Calculated properties

crystal, space group, case, functional, remark, γ_surf [J m-2]
(100)-oriented tetragonal CaLaZn surface, "I4mm, no. 107", 9.0 Å thick film, r2SCAN, -, 0.92
Y2SSe2, Immm, "(010) surface, 8.4 Å film", PBEsol, -, 0.48
(001)-oriented orthorhombic TaCo2B4 surface, "Immm, no. 71", 18.5 Å thick film, HISS, doubtful: it includes the strain energy of another functional's geometry, 3.25
(100)-oriented monoclinic LaSc2Rh9 surface, "C2/m, no. 12", 4.2 Å thick film, WC, doubtful: it includes the strain energy of another functional's geometry, 2.22